Computed values

When a chlorine dopant on an oxygen site (ClO) (4-fold site) in rhombohedral Na2SiTeO6 [R3] (1 in 24) is calculated with r²SCAN0, the computed widest DOS gap near the Fermi level E_F is 2.587 eV, the computed E_gap (HOMO-LUMO) is 2.283 eV, the total spin moment per cell is 1 μ_B and the max. atomic spin moment m_s is 0.161 μ_B.
When monoclinic B3PAsSb (010) [Cm] (5.1 Å film) is calculated with PBEsol+D3(BJ), the work function φ is 5.26 eV.
When a gallium dopant on an aluminum site (GaAl) (site 2 of 3) in rhombohedral Al3B2P5 [R3m] (1 in 9) is calculated with SCAN+rVV10 (remark: doubtful: it includes the strain energy of another functional's geometry), the substitution energy E_sub is 0.42 eV.
We ran DFT (PBEsol) on orthorhombic Zr4Zn6AlSn5 [Fmmm] and found that its ΔE_f is -0.32 eV/atom.
We ran SevenNet-l3i5 (machine-learned potential) on a neutral zirconium vacancy (VZr) in monoclinic ZrWMoN2 [Cc] (30-atom cell, from the pure elements) and found that its E_form is 2.44 eV.
When a neutral platinum vacancy (VPt) (next to 2 Cu and 10 Pt) in tetragonal Pt8Cu [I4/mmm] (27-atom cell) is calculated with DFT (r2SCAN), the mean outward NN displacement Δr around the defect is -0.060 Å and the maximum host-atom displacement Δr_max is 0.083 Å.
When a cadmium dopant on an aluminum site (CdAl) (site 1 of 2) in monoclinic Sc4Al3N7 [C2/m] (1 in 9) is calculated with hybrid DFT (HSE06), the substitution energy E_sub is 5.98 eV.
We ran BEEF-vdW on ThSi2-type uranium disilicide (100) (3.8 Å film) and found that its surface energy per unit area is 1.88 J/m2.
We ran MEAM (force field) on the (101) surface of Pt2Ni3 [I4/mmm] (5.3 Å film) and found that its surface energy per unit area is 1.64 J/m2.
When tetragonal CaIr4Zn8 [I4/mmm] is calculated with TPSS (remark: doubtful: it includes the strain energy of another functional's geometry), the ΔE_f is -0.28 eV/atom.
We ran evGW0@r²SCAN on a neutral oxygen vacancy (VO) (site 4 of 4) in monazite-type lanthanum orthoarsenate [P2_1/c] (24-atom cell) (remark: doubtful: a single step from semilocal orbitals may not be sound here) and found that its computed widest DOS gap near the Fermi level E_F is 7.542 eV and its computed E_gap (HOMO-LUMO) is 7.542 eV.
We ran DFT (PBEsol) on Ti4In2C [I41/amd] and found that its ΔE_f is -0.50 eV/atom.
When a tin dopant on a magnesium site (SnMg) (13-fold site) in hexagonal Mg2Ga [P-62c] (4.17% Sn) is calculated with DFT (PBEsol), the average DOS within approximately ±0.4 eV of the Fermi level is 0.352 states/eV per atom.
When rhombohedral ordered HfAs0.5P0.5 (11-20) [R3m] (5.5 Å film) is calculated with PET-OMAD-S (machine-learned potential), the surface energy per unit area is 1.81 J/m2.
When monoclinic BaAgF6 (010) [C2/m] (11.5 Å film) is calculated with DFT (PBEsol), the average DOS within approximately ±0.2 eV of the Fermi level is 0.417 states/eV per atom.
We ran hybrid DFT (HSE06) on trigonal Y3C2 (11-20) [P-3m1] (3.6 Å film) and found that its work function φ is 2.03 eV.
We ran MACE-MPA-0 (machine-learned potential) on Al substituting for Zn (site 1 of 3) in Mg2Zn3Se2Te3 [Cm] (1 in 9) and found that its substitution energy E_sub is 0.41 eV.
We ran HISS on a ruthenium dopant on a zirconium site (RuZr) in monoclinic zirconium(IV) oxide [P2_1/c] (12.5% Ru) and found that its computed widest DOS gap near the Fermi level E_F is 3.313 eV, its computed E_gap (HOMO-LUMO) is 3.313 eV, its total spin moment per cell is 2 μ_B and its max. atomic spin moment m_s is 1.335 μ_B. When undoped ZrO2 (monoclinic, P21/c) is measured, the band gap is 5.83 eV (direct).
We ran DFT (PBEsol) on rhombohedral CoPtGe4 (11-20) [R-3m] (6.1 Å film) and found that its surface energy per unit area is 1.13 J/m2.
When a chlorine dopant on a sulfur site (ClS) in monoclinic Sc4PSe2S [P2/m] (1 in 4) is calculated with r²SCAN+SOC (remark: doubtful: it includes the strain energy of another functional's geometry), the substitution energy E_sub is 1.63 eV.
We ran BEEF-vdW on a neutral native nitrogen interstitial (N_i) in monoclinic In2GaAl3N6 [Pm] (24-atom cell, from the pure elements) (remark: doubtful: it includes the strain energy of another functional's geometry) and found that its E_form is 3.91 eV.
When orthorhombic InAl3As2P2 [Pmm2] is calculated with SCAN, the computed E_g is 1.35 eV.
We ran mBEEF on a neutral aluminum vacancy (VAl) in trigonal La3CoAl3Sn2 [P31m] (27-atom cell, from the pure elements) (remark: doubtful: it includes the strain energy of another functional's geometry) and found that its E_form is 1.32 eV.
We ran SevenNet-0 (machine-learned potential) on trigonal Mg2Ir3Sb (10-10) [P-3m1] (7.7 Å film) and found that its surface energy per unit area is 1.68 J/m2.